Computed values

DFT-PBEsol gives a neutral vacant copper site (Va<sub>Cu</sub>) in a sheet of copper(II) telluride (32-atom cell) a height between the outermost atoms of 3.844 Å, a mean outward shift of the defect site's first shell of neighbours of -0.082 Å and a largest shift of a host atom of 0.137 Å. r2SCAN+rVV10 predicts that the (110) surface of Si in Ia-3 (14.1 Å film, hydrogen-capped) has an ionization potential of 4.42 eV. DFT-PBEsol gives a neutral vacant phosphorus site (Va<sub>P</sub>) in Ga<sub>2</sub>InP<sub>2</sub>As in Cm, No. 8 (30-atom cell) a mean outward shift of the defect site's first shell of neighbours of -0.175 Å and a largest shift of a host atom of 0.952 Å. DFT (r2SCAN) predicts that Al substituting for Ti (site 2 of 2) in HfZrTi2O8 in Imm2 (16.7% Al) has a lattice constant a of 6.666 Å, a lattice constant b of 6.663 Å, a lattice constant c of 6.187 Å, a mean distance from the doped site to its 6 nearest neighbours of 1.951 Å and a change in volume per atom of -0.778 %. PBEsol+D3 gives Al substituting for Zn in Mg2ZnS3 in P-3m1 (1 in 4) (remark: doubtful) a net spin moment of the cell of 0.329 μB and a largest spin moment on one atom of 0.050 μB. DFT-PBEsol gives the (110) surface of Pt2CuZn in Fm-3m (6.4 Å film) a density of states within about 0.2 eV of the Fermi level of 0.520 states/eV per atom. SCAN predicts that Al<sub>6</sub>VGaO<sub>12</sub> in R3, No. 146 has a largest spin moment on one atom of 1.822 μB. DFT (LDA) gives aluminum on the silicon site (Al<sub>Si</sub>) in VPtSi in F-43m, No. 216 (25% Al) (remark: doubtful: the smearing may have much effect on the result) a spin polarisation near the Fermi level of 50.44 %, a net spin moment of the cell of 2.323 μB and a largest spin moment on one atom of 0.573 μB. DFT-PBEsol gives Ca<sub>3</sub>Pb in Pm-3m, No. 221 (remark: doubtful: the cell and its end members may not have kept one structure) an energy of mixing from Ca and Pb in the Fm-3m structure of -416.0 meV/atom. SevenNet-l3i5 (machine-learned potential) gives Ni substituting for Cu (next to 4 Al and 4 Cu) in D03 Cu3Al in Fm-3m (1 in 24) a substitution energy of -0.41 eV. DFT (LDA) predicts that a neutral germanium-on-silicon antisite defect (Ge<sub>Si</sub>) (site 1 of 2) in SnGeSi<sub>2</sub>O<sub>8</sub> in Cmm2, No. 35 (24-atom cell, from the pure elements) (remark: doubtful: it includes the strain energy of another functional's geometry) has a formation energy of 3.38 eV. HSE06+D4 gives silver on the cadmium site (Ag<sub>Cd</sub>) in CdZn<sub>3</sub>SO<sub>3</sub> in Pm, No. 6 (under +1.5% of biaxial strain in the (001) plane (on the ordered crystal's own axes), 1 in 4) a theoretical widest gap near the Fermi level of 0.962 eV, a theoretical gap between filled and empty levels of 0.962 eV, a net spin moment of the cell of 1 μB and a largest spin moment on one atom of 0.339 μB.